Calculated properties

At the PBEsol, with the gap widened to HSE06's level, AlMg2CuSe4 (No. 82) (carriers: holes) shows an electronic part of the relative permittivity after widening the bandgap to that of HSE06 of 5.1 and a static dielectric constant with the band gap corrected to the HSE06 value of 7.4.